DFT results

HfO₂(-111) (monoclinic, hydroxylated, terminal OH 2.3/nm², bridging OH 2.3/nm²), reaction Ru(dmbd)(CO)3 → Ru(dmbd)(CO)2* + CO (Ru(dmbd)(CO)3 = tricarbonyl(2,3-dimethylbutadiene)ruthenium), 1.31 nm² cell, gas at 10 Pa
functional: transition-state theory on rev-vdW-DF2//r2SCAN+rVV10
remark: this method missed its lab check on sticking probabilities; with estimated vibrations
log10 of the net rate per site in s⁻¹, ignoring competing reactions (150 °C): -10.6
log10 of the net rate per site in s⁻¹, ignoring competing reactions (250 °C): -8.9
log10 of the net rate per site in s⁻¹, ignoring competing reactions (350 °C): -7.7
log10 of the net rate per site in s⁻¹, ignoring competing reactions (450 °C): -6.8

bare W(110) surface, reaction Mo(cht)(CO)3 → Mo(cht)(CO)3* (between the inhibitors; Mo(cht)(CO)3 = tricarbonyl(cycloheptatriene)molybdenum) at a full inhibitor layer of 3-hexyne (bound by hexyne → C6H9* + ½ H2; 3.4 per nm²), less one molecule per cell,, 1.48 nm² cell, gas at 10 Pa
functional: transition-state theory on r2SCAN+rVV10
remark: not checked against measurements; from a constrained structure, not a true saddle; the top may be a constrained point on the way into the layer; with estimated vibrations
log10 of the net rate per site in s⁻¹, ignoring competing reactions (150 °C): 2.7
log10 of the net rate per site in s⁻¹, ignoring competing reactions (250 °C): 1.4
log10 of the net rate per site in s⁻¹, ignoring competing reactions (350 °C): 0.5

bare Ru(0001), reaction Hf(NMe2)4 → C8H23HfN4* + H* (by C-H scission; Hf(NMe2)4 = tetrakis(dimethylamido)hafnium) at a full inhibitor layer of diethyl disulfide (bound by Et2S2 → 2 C2H5S*; 2.5 per nm²), 1.57 nm² cell, gas at 10 Pa
functional: transition-state theory on r2SCAN+rVV10
remark: not checked against measurements; assumes that the H is carried off; the inhibitors move aside, over an unknown barrier; with estimated vibrations
log10 of the net rate per site in s⁻¹, ignoring competing reactions (150 °C): -11.4
log10 of the net rate per site in s⁻¹, ignoring competing reactions (250 °C): -10.5
log10 of the net rate per site in s⁻¹, ignoring competing reactions (350 °C): -9.9

bare TiN(100), reaction TiBr4 → TiBr3* + Br* at a full inhibitor layer of aniline (bound by aniline → C6H6N* + ½ H2; 4.5 per nm²), less one molecule per cell,, 1.78 nm² cell, gas at 10 Pa
functional: transition-state theory on rev-vdW-DF2//r2SCAN+rVV10
remark: not checked against measurements; from a constrained structure, not a true saddle; the product can fall back, so it assumes a further step that takes 1 s; the top may be a constrained point on the way into the layer; with estimated vibrations
log10 of the net rate per site in s⁻¹, ignoring competing reactions (250 °C): -8.9
log10 of the net rate per site in s⁻¹, ignoring competing reactions (400 °C): -9.9
log10 of the net rate per site in s⁻¹, ignoring competing reactions (550 °C): -10.4

bare Mo(110) surface, reaction Mo(CO)6 → Mo(CO)5* + CO* at a full inhibitor layer of HCOOH (bound by HCOOH → CHO2* + ½ H2; 7.2 per nm²), less one molecule per cell,, 1.54 nm² cell, gas at 10 Pa
functional: transition-state theory on rev-vdW-DF2//r2SCAN+rVV10
remark: not checked against measurements; from a constrained structure, not a true saddle; the inhibitors move aside, over an unknown barrier; the top may be a constrained point on the way into the layer; with estimated vibrations
log10 of the net rate per site in s⁻¹, ignoring competing reactions (150 °C): -17.7
log10 of the net rate per site in s⁻¹, ignoring competing reactions (250 °C): -15.0
log10 of the net rate per site in s⁻¹, ignoring competing reactions (350 °C): -13.2

amorphous SiO2 with 4.1 OH per nm², reaction O-H* + AlHMe2 → O-AlHMe* + CH4 (AlHMe2 = hydridodimethylaluminium), 1.45 nm² cell, gas at 10 Pa
functional: transition-state theory on r2SCAN+rVV10
remark: this method missed its lab check on sticking probabilities; one patch of a glass that a learned potential made; the slab has a lower form
log10 of the net rate per site in s⁻¹, ignoring competing reactions (150 °C): 4.5
log10 of the net rate per site in s⁻¹, ignoring competing reactions (250 °C): 4.5
log10 of the net rate per site in s⁻¹, ignoring competing reactions (350 °C): 4.4
log10 of the net rate per site in s⁻¹, ignoring competing reactions (450 °C): 4.4

amorphous Al₂O₃ with 7.2 OH/nm², reaction O-H* + InMe3 → O-InMe2* + CH4 (InMe3 = trimethylindium) at a full inhibitor layer of (dimethylamino)trimethylsilane (bound by SiMe3(NMe2) + H* → SiC3H9* + C2H7N; 2.7 per nm²), 1.11 nm² cell, gas at 10 Pa
functional: transition-state theory on HSE06-D3(BJ)//r2SCAN+rVV10
remark: not checked against measurements; from a constrained structure, not a true saddle; one patch of a glass that a learned potential made; the separated products may be too high; the slab has a lower form; with estimated vibrations
log10 of the net rate per site in s⁻¹, ignoring competing reactions (150 °C): -5.4
log10 of the net rate per site in s⁻¹, ignoring competing reactions (250 °C): -4.6
log10 of the net rate per site in s⁻¹, ignoring competing reactions (350 °C): -4.0

bare Cu(111), reaction [C8H17O3P]H* + HfCl4 → [C8H17O3P]HfCl3* + HCl at a full inhibitor layer of octylphosphonic acid (bound by OctPO3H2 → PC8H18O3* + ½ H2; 5.4 per nm²), less one molecule per cell,, 1.48 nm² cell, gas at 10 Pa
functional: transition-state theory on rev-vdW-DF2//r2SCAN+rVV10
remark: not checked against measurements; from a constrained structure, not a true saddle; the reference layer relaxed to a lower form; the separated products may be too high; the top may be a constrained point on the way into the layer; with estimated vibrations
log10 of the net rate per site in s⁻¹, ignoring competing reactions (150 °C): -13.1
log10 of the net rate per site in s⁻¹, ignoring competing reactions (250 °C): -10.4
log10 of the net rate per site in s⁻¹, ignoring competing reactions (350 °C): -8.7

amorphous MoO3 with 4.1 OH per nm² (a model of molybdenum's native oxide), carrying the product of O-H* + Ru(tmm)(CO)3 → O-Ru(CO)3(tmm·H)*, reaction Ru(CO)3(tmm·H)* + H2 → Ru(CO)2(tmm·H)(H2)* + CO, 1.46 nm² cell, gas at 10 Pa
functional: transition-state theory on HSE06-D3(BJ)//r2SCAN+rVV10
remark: not checked against measurements; one patch of a glass that a learned potential made; the ligand could probably leave far faster unaided; with estimated vibrations
log10 of the net rate per site in s⁻¹, ignoring competing reactions (150 °C): -9.9
log10 of the net rate per site in s⁻¹, ignoring competing reactions (250 °C): -6.9
log10 of the net rate per site in s⁻¹, ignoring competing reactions (350 °C): -4.8
log10 of the net rate per site in s⁻¹, ignoring competing reactions (450 °C): -3.3

bare TaN(100) (cubic, distorted), reaction Ru(EtCp)2 → C14H17Ru* + H* (by C-H scission, with the H going to the surface's N; Ru(EtCp)2 = bis(ethylcyclopentadienyl)ruthenium), 1.54 nm² cell, gas at 10 Pa
functional: transition-state theory on optB88-vdW//r2SCAN+rVV10
remark: r2SCAN+rVV10 missed its lab check on sticking probabilities; a structure isn't fully relaxed; its electronic state is in doubt; the ideal slab's distortion is peculiar to this cell; the product can fall back, so it assumes a further step that takes 1 s; with estimated vibrations
log10 of the net rate per site in s⁻¹, ignoring competing reactions (150 °C): -12.6
log10 of the net rate per site in s⁻¹, ignoring competing reactions (250 °C): -12.8
log10 of the net rate per site in s⁻¹, ignoring competing reactions (350 °C): -12.9
log10 of the net rate per site in s⁻¹, ignoring competing reactions (450 °C): -12.9

disordered RuO₂/Ru(0001) with 3.8 OH nm⁻², a stand-in for ruthenium's native oxide, reaction O-H* + Ru(EtCp)2 → O-Ru(EtCp)* + EtCpH (Ru(EtCp)2 = bis(ethylcyclopentadienyl)ruthenium) at a full inhibitor layer of acetylacetone (enol) (bound by Hacac + OH* → C5H7O2* + H2O; 2.5 per nm²), 1.57 nm² cell, gas at 10 Pa
functional: transition-state theory on r2SCAN+rVV10
remark: not checked against measurements; one patch of a glass that a learned potential made; with estimated vibrations
log10 of the net rate per site in s⁻¹, ignoring competing reactions (150 °C): -30.7
log10 of the net rate per site in s⁻¹, ignoring competing reactions (250 °C): -24.5
log10 of the net rate per site in s⁻¹, ignoring competing reactions (350 °C): -20.8

(0001) face of 4H-SiC with a single hydrogen atom on every outermost silicon, reaction Mo(PhEt)2 → Mo(PhEt)* + PhEt (Mo(PhEt)2 = bis(ethylbenzene)molybdenum), 0.98 nm² cell, gas at 10 Pa
functional: transition-state theory on rev-vdW-DF2//r2SCAN+rVV10
remark: this method missed its lab check on sticking probabilities; a lower path may exist; a structure isn't fully relaxed; crowded by its periodic images; on the hexagonally stacked one of this polytype's two terraces
log10 of the net rate per site in s⁻¹, ignoring competing reactions (150 °C): -19.4
log10 of the net rate per site in s⁻¹, ignoring competing reactions (250 °C): -15.9
log10 of the net rate per site in s⁻¹, ignoring competing reactions (350 °C): -13.4
log10 of the net rate per site in s⁻¹, ignoring competing reactions (450 °C): -11.6

a-WO₃ with 4.1 OH/nm² (W native oxide model), reaction MoCl5 → MoCl4* + Cl* at a full inhibitor layer of acetic acid (bound by AcOH + OH* → C2H3O2* + H2O; 3.4 per nm²), less one molecule per cell,, 1.46 nm² cell, gas at 10 Pa
functional: transition-state theory on r2SCAN+rVV10
remark: not checked against measurements; a higher saddle may lie on the way; an unconfirmed saddle; one patch of a glass that a learned potential made; the product can fall back, so it assumes a further step that takes 1 s; with estimated vibrations
log10 of the net rate per site in s⁻¹, ignoring competing reactions (250 °C): -1.7
log10 of the net rate per site in s⁻¹, ignoring competing reactions (400 °C): -4.4
log10 of the net rate per site in s⁻¹, ignoring competing reactions (550 °C): -6.0

OH-terminated wz-CoO(0001), 5.7 bridge-bonded OH per nm², a model for cobalt's native oxide, reaction Mo(C6H6)2 → C12H11Mo* + H* (by C-H scission), 1.40 nm² cell, gas at 10 Pa
functional: transition-state theory on optB88-vdW//r2SCAN+rVV10
remark: r2SCAN+rVV10 missed its lab check on sticking probabilities; a lower path may exist; a structure isn't fully relaxed; the product can fall back, so it assumes a further step that takes 1 s; this method nearly closes the oxide's gap; with estimated vibrations
log10 of the net rate per site in s⁻¹, ignoring competing reactions (150 °C): -17.5
log10 of the net rate per site in s⁻¹, ignoring competing reactions (250 °C): -16.6
log10 of the net rate per site in s⁻¹, ignoring competing reactions (350 °C): -16.0
log10 of the net rate per site in s⁻¹, ignoring competing reactions (450 °C): -15.5

a-Si₃N₄ with 4.3 NH₂/nm² and 4.3 NH/nm², reaction [C7H5O2]* + MoO2Cl2 → Cl* + [C7H5O2]MoO2Cl at a full inhibitor layer of benzoic acid (bound by PhCOOH + NH2* → C7H5O2* + NH3; 4.3 per nm²), less one molecule per cell,, 1.16 nm² cell, gas at 10 Pa
functional: transition-state theory on optB88-vdW//r2SCAN+rVV10
remark: not checked against measurements; an unconfirmed saddle; its edge-sharing tetrahedra may be unusually reactive; one patch of a glass that a learned potential made; the slab has a lower form; with estimated vibrations
log10 of the net rate per site in s⁻¹, ignoring competing reactions (250 °C): -12.7
log10 of the net rate per site in s⁻¹, ignoring competing reactions (400 °C): -10.0
log10 of the net rate per site in s⁻¹, ignoring competing reactions (550 °C): -8.3

Si0.5Ge0.5(100)-(2×1), with one H on each dimer atom, reaction Si-H* + Ru(EtCp)2 → Si-Ru(EtCp)* + EtCpH (Ru(EtCp)2 = bis(ethylcyclopentadienyl)ruthenium), 1.22 nm² cell, gas at 10 Pa
functional: transition-state theory on r2SCAN+rVV10
remark: this method missed its lab check on sticking probabilities; a lower path may exist; one random arrangement of the alloy; with estimated vibrations
log10 of the net rate per site in s⁻¹, ignoring competing reactions (150 °C): -21.6
log10 of the net rate per site in s⁻¹, ignoring competing reactions (250 °C): -16.6
log10 of the net rate per site in s⁻¹, ignoring competing reactions (350 °C): -13.1
log10 of the net rate per site in s⁻¹, ignoring competing reactions (450 °C): -10.7